We ran r2SCAN on an O atom (of a hydroxyl; neighbours Zn at 2.10 Å (which has 5 O), In at 2.12 Å (6 O), In at 2.25 Å (6 O); H at 0.975 Å; 0.98 Å from the defect) at interstitial H (charge -1; as a hydroxyl; nearest metals Zn at 2.1 Å, Ga at 2.4 Å, In at 2.5 Å, Zn at 2.6 Å and Zn at 2.7 Å) in amorphous InGaZnO<sub>4</sub> (a-InGaZnO<sub>4</sub>) (remark: such values missed their lab check; a learned potential made the glass; metals trap two of the electrons, and in HSE06 such forms are almost never as stable as charge +1; includes a lasting rearrangement of the glass) and found that its C_Q(¹⁷O) is -5.52 MHz and its quadrupolar asymmetry parameter η<sub>Q</sub> is 0.67.